Simulation summary

yttrium copper aluminum oxide (Y23CuAl8O48) [Pm] / r²SCAN / modulus of elasticity in shear 66 GPa / elastic modulus (E) 173 GPa
Ga4Te3S [R3m], (01-15) surface / r²SCAN+rVV10 / specific surface energy 0.47 J/m2
Zr3Pt2N2 [P63/mmc] / r²SCAN / compression modulus 197 GPa
UB6O12 [R-3] / r²SCAN+rVV10 / D_calc 3.86 g/cc / energy above the convex hull of competing phases 77 meV/atom / cohesive energy (E_coh) 6.75 eV/atom
Nb3Rh11Cu4 intermetallic [Cmmm] / r²SCAN / net spin moment 0.00 μB per atom
titanium vanadium iridium oxide (Ti3VIr2O) [Fd-3m] / GGA-PBEsol / enthalpy of formation -1.27 eV/atom
ThGa intermetallic [I41/amd] / revTPSS / net spin moment 0.00 μB per atom
lanthanum nickel silicide (LaNi2Si2) [I4/mmm] / r²SCAN / mean atomic volume 16.3 Å³ per atom